Crystal; System; Functional; Remark; Result
amorphous In-Ga-O with In:Ga = 1:5; "Ga atom (neighbours O at 1.82, 1.85, 1.90 and 1.90 Å; nearest metal Ga at 3.11 Å; 2.47 Å from the defect) at interstitial H (charge +1; as a hydroxyl; nearest metals Ga at 2.3 Å, Ga at 2.5 Å, Ga at 2.6 Å, Ga at 3.0 Å and Ga at 3.2 Å)"; HSE06 on r²SCAN geometries; "such values missed their lab check; a learned potential made the glass"; "quadrupole coupling C_Q of ⁷¹Ga -15.7 MHz; field-gradient asymmetry η 0.83"
amorphous Hf2Si2O5N2; one H2 molecule, at one cell's bottleneck, in a ring of 3 Hf, 2 Si, 1 N and 4 O atoms, centred 1.57 Å from the nearest atom of the undisturbed glass, closest contact H to O 1.69 Å, at the transition state; r²SCAN+rVV10; "a learned potential made the glass; bonds of the glass change"; "Bader charge of the molecule -0.03 e; bond length in the molecule 0.749 Å; largest displacement of an atom of the glass 0.54 Å; strain energy of the glass 0.67 eV"